Simulation summary

Calculations on tetragonal dinickel boride (I4/mcm) with HSE06 hybrid DFT yield a theoretical E_g of 0.00 eV. In the lab, it shows a band gap of 0 eV (metallic, no gap).

Calculations on monoclinic Sn2Ag3Au4(110) (C2/m) (d_slab = 7.7 Å) with HSE06 hybrid DFT yield a theoretical E_g of 0.00 eV.

With rev-vdW-DF2, we obtain for the (010) surface of VMo4 (C2/m) (4.4 Å film) a theoretical E_g of 0.00 eV.

With DFT (PBEsol), we obtain for orthorhombic SnAu2SrS4(100) (I222) (d_slab = 9.7 Å) a theoretical E_g of 1.24 eV.

With HSE06 hybrid DFT, we obtain for a (11-20)-oriented film of aluminum diboride (approx. thickness 8 Å, Sc instead of the outermost Al) a theoretical E_g of 0.00 eV.

Calculations on a (100)-oriented film of YLaMg (approx. thickness 8 Å, In instead of the outermost Mg) with HSE12s+SOC yield a theoretical E_g of 0.00 eV.

With r²SCAN+rVV10, we obtain for rhombohedral Cu3AgNi (R3m) a theoretical E_g of 0.00 eV.

With DFT-LDA, we obtain for the (100) surface of Ga5P2As2Sb (C2) (4.5 Å film) a theoretical E_g of 0.00 eV.

With r²SCAN+rVV10, we obtain for a 2D slab of trigonal YHBrI (P-3m1) (layer count 3) a theoretical E_g of 3.59 eV.

Calculations on hexagonal GaPd2Ba(10-10) (P6_3/mmc) (d_slab = 3.8 Å) with HSE06 hybrid DFT yield a theoretical E_g of 0.00 eV.

With PBEsol+DMFT, we obtain for CaRhN (P4/mmm) a theoretical E_g of 0.00 eV.

With GW (G₀W₀@PBEsol), we obtain for tetragonal Rb2TeBr4I2(101) (I4/m) (d_slab = 6.4 Å) a theoretical E_g of 4.45 eV.

Calculations on the (010) surface of Ba2Bi2O2Te3 (C2/m) (6.5 Å film) with r2SCAN meta-GGA yield a theoretical E_g of 0.00 eV.

With HISS, we obtain for the (100) surface of Al6P5Sb (C2) (11.8 Å film) a theoretical E_g of 1.82 eV.

With DFT (PBEsol), we obtain for orthorhombic VTi2Ge6 (C222) a theoretical E_g of 0.00 eV.

With HSE06 hybrid DFT, we obtain for tetragonal Al5AgTi4(110) (P4/mmm) (d_slab = 8.0 Å) a theoretical E_g of 0.00 eV.

Calculations on TiSi2C3 (Imm2) with HSE03 yield a theoretical E_g of 1.65 eV.

Calculations on monoclinic HgTl2Br4(001) (C2/m) (d_slab = 7.4 Å) with DFT (PBEsol) yield a theoretical E_g of 2.25 eV.

With WC, we obtain for orthorhombic dibarium silicide (Pnma) a theoretical E_g of 0.00 eV.

With HSE06 hybrid DFT, we obtain for orthorhombic GaIn2As3 (Cmc2_1) a theoretical E_g of 0.53 eV.

Calculations on orthorhombic Y2LaMg2(001) (Cmcm) (d_slab = 5.5 Å) with r2SCAN meta-GGA yield a theoretical E_g of 0.00 eV.

Calculations on monoclinic Mo2AsS2(110) (P2_1/m) (d_slab = 11.2 Å) with r²SCAN+SOC yield a theoretical E_g of 0.00 eV.

Calculations on orthorhombic CoFeSi (Pnma) with vdW-DF2 yield a theoretical E_g of 0.00 eV.

Calculations on rhombohedral AgNiCo3Nb (R3m) with AM05 yield a theoretical E_g of 0.00 eV.